| Formula | Case | Theory | Remark | Result |
|---|---|---|---|---|
| AlMe2Cl adsorbed on a free sheet of graphene | non-dissociative adsorption, θ = 0.77 nm⁻² | RPA@PBEsol//r2SCAN+rVV10 | not checked against measurements; counts from the monomer, though the vapour can be largely dimers | adsorption energy E_ads (negative = exothermic) -0.43 eV |
| TiCl4 adsorbed on fluorinated monoclinic ZrO2(001), with 7.5 bridging F per nm² | coverage 0.93 per nm², intact | rev-vdW-DF2//r2SCAN+rVV10 | not checked against measurements | adsorption energy E_ads (negative = exothermic) -1.56 eV |
| SiH3CH3 on the mixed nickel/silicon-terminated NiSi (111) surface | - | r2SCAN+rVV10//rev-vdW-DF2 | the same calculation in rev-vdW-DF2 missed its lab check | E_ads (negative if bound) -0.42 eV; reaction energy to form it from the gases CH4, SiH4 and H2 -0.16 eV |
| NiCp2 adsorbed on hydroxylated α-Al2O3(0001), with 15.3 bridging OH per nm² | non-dissociative adsorption, θ = 0.73 nm⁻² | ωB97M-V//r2SCAN+rVV10 | not checked against measurements | adsorption energy E_ads (negative = exothermic) -0.81 eV |
| PhSH adsorbed on α-cristobalite SiO2(101) with 4.9 single silanols per nm² | coverage 0.61 per nm², intact | rev-vdW-DF2//r2SCAN+rVV10 | the same calculation in r2SCAN+rVV10 missed its lab check | adsorption energy E_ads (negative = exothermic) -0.64 eV |
| ZrCl4 on chlorinated r-TiO2(110) with terminal and bridging Cl densities of 2.6 and 2.6 nm⁻² | non-dissociative adsorption, θ = 0.87 nm⁻² | rev-vdW-DF2//r2SCAN+rVV10 | not checked against measurements; depends on the slab's thickness | adsorption energy E_ads (negative = exothermic) -0.85 eV |
| ClF3 over hydroxylated h-La2O3(0001) (hexagonal, 10.0 OH per nm²) | non-dissociative adsorption, θ = 0.83 nm⁻² | RPBE-D3//r2SCAN+rVV10 | not checked against measurements; one of several forms of this termination; the surface is metastable, as it has a lower form; at best metastable, as a reacted form is lower in r2SCAN+rVV10 | adsorption energy E_ads (negative = exothermic) -1.63 eV |
| EtOH adsorbed on β-Si3N4(0001) with 6.0 OH and 6.0 NH per nm² | non-dissociative adsorption, θ = 0.67 nm⁻² | ωB97M-V//r2SCAN+rVV10 | not checked against measurements; the surface is metastable, as it has a lower form | adsorption energy E_ads (negative = exothermic) -0.76 eV |
| (benzene)(1,3-cyclohexadiene)ruthenium adsorbed on Mo(110), with half a layer of O in threefold hollows (2×1) | non-dissociative adsorption, θ = 0.89 nm⁻² | r2SCAN+rVV10 | not checked against measurements; partly dissociated, with a bond stretched by over 18%; at best metastable, as a reacted form is lower in r2SCAN+rVV10 | adsorption energy E_ads (negative = exothermic) -1.11 eV |
| Al(N(CH3)2)F2 adsorbed on Al-terminated Al3Ta(110) | - | RPBE//rev-vdW-DF2 | the same calculation in rev-vdW-DF2 missed its lab check | E_ads (negative if bound) -1.75 eV; ΔE_f (vs. Al(s), CH4(g), NH3(g), HF(g), H2(g)) -2.15 eV |
| Al(N(CH3)2)2(iPr-amd) adsorbed on Al/Co-terminated CoAl(110) | iPr-amd: N,N'-diisopropylacetamidinate | rev-vdW-DF2 | this method missed its lab check | E_ads (negative if bound) -1.98 eV; reaction energy to form it from solid aluminum and gaseous CH4, NH3 and H2 6.79 eV |
| hydroxylated monoclinic HfO2(001) with 7.6 bridging OH per nm² and atomic N adsorbed | coverage of 0.95 × 10¹⁴ cm⁻² | rev-vdW-DF2//r2SCAN+rVV10 | not checked against measurements; a bond of the surface opens | adsorption energy E_ads (negative = exothermic) -1.94 eV; adsorption energy relative to ½ N2 3.22 eV |
| adsorbed Al(CH3)2Cl on Rh(111) | - | rev-vdW-DF2 | this method missed its lab check; some starts fell apart, so it may be short-lived | E_ads (negative if bound) -1.97 eV; reaction energy to form it from solid aluminum and gaseous CH4, HCl and H2 -1.83 eV |
| cyclo[CH(CH2CH3)CH2CH2CH2CH2] on the Ni termination of δ-Ni2Si(100) (cell axes b < a < c) | - | optB88-vdW//rev-vdW-DF2 | the same calculation in rev-vdW-DF2 missed its lab check | E_ads (negative if bound) -0.99 eV; ΔE_form (ref. CH4(g) and H2(g)) 3.66 eV |
| H2O adsorbed on Br-terminated Si(100)-(2×1) with one Br per dimer atom | non-dissociative adsorption, θ = 0.85 nm⁻² | CCSD(T)-corrected RPA+rSE//r2SCAN+rVV10 | not checked against measurements | adsorption energy E_ads (negative = exothermic) -0.24 eV |
| adsorbed CH3C(CH3)O on W(110) | - | rev-vdW-DF2 | this method missed its lab check | E_ads (negative if bound) -1.96 eV; reaction energy to form it from the gases CH4, H2O and H2 0.91 eV |
| GaMe3 adsorbed on Ge(100)-(2×1), with one H on each dimer atom | non-dissociative adsorption, θ = 0.78 nm⁻² | r2SCAN+rVV10 | not checked against measurements; at best metastable, as a reacted form is lower in r2SCAN+rVV10 | adsorption energy E_ads (negative = exothermic) -0.52 eV |
| TiCl4 adsorbed on the clean Ti(0001) surface | non-dissociative adsorption, θ = 0.84 nm⁻² | r2SCAN+rVV10 | this method missed its lab check; partly dissociated, with a bond stretched by over 18%; may include a change of the slab's magnetic state; the slab's magnetism is unchecked; the slab's magnetism is probably much exaggerated; at best metastable, as a reacted form is lower in r2SCAN+rVV10 | adsorption energy E_ads (negative = exothermic) -5.17 eV |
| Al(N(CH3)2)3 adsorbed on Al-terminated θ-CuAl2(001) | - | r2SCAN+rVV10//rev-vdW-DF2 | the same calculation in rev-vdW-DF2 missed its lab check | E_ads (negative if bound) -2.92 eV; reaction energy to form it from solid aluminum and gaseous CH4, NH3 and H2 2.80 eV |
| CH3OH adsorbed on Ir(211) | - | optB88-vdW//rev-vdW-DF2 | the same calculation in rev-vdW-DF2 missed its lab check | E_ads (negative if bound) -0.93 eV; reaction energy to form it from the gases CH4, H2O and H2 0.22 eV |
| adsorption system AlH3(N(CH3)3) on ruthenium (0001) | - | optB88-vdW//rev-vdW-DF2 | the same calculation in rev-vdW-DF2 missed its lab check | E_ads (negative if bound) -3.97 eV; reaction energy to form it from solid aluminum and gaseous CH4, NH3 and H2 -1.58 eV |
| HBr adsorbed on amorphous Si2N2O with 1.7 NH2, 3.4 OH and 3.4 NH per nm² | coverage 0.85 per nm², intact | r2SCAN+rVV10 | not checked against measurements; one small patch, and a learned potential made the glass; the surface is metastable, as it has a lower form; at best metastable, as a reacted form is lower in r2SCAN+rVV10 | adsorption energy E_ads (negative = exothermic) -0.51 eV |
| RuCp2 adsorbed on bare CoSi2(111), ending in a Si-Co-Si trilayer | non-dissociative adsorption, θ = 0.91 nm⁻² | r2SCAN+rVV10 | not checked against measurements | adsorption energy E_ads (negative = exothermic) -0.64 eV |
| AlMe3 adsorbed on hydroxylated wurtzite ZnO(0001), with 5.6 bridging OH per nm² | non-dissociative adsorption, θ = 0.92 nm⁻² | HSE06-D3//r2SCAN+rVV10 | not checked against measurements; partly dissociated, with a bond stretched by over 18%; the slab has an unscreened polarization field; counts from the monomer, though the vapour can be largely dimers; at best metastable, as a reacted form is lower in r2SCAN+rVV10; a bond of the surface opens | adsorption energy E_ads (negative = exothermic) -2.34 eV |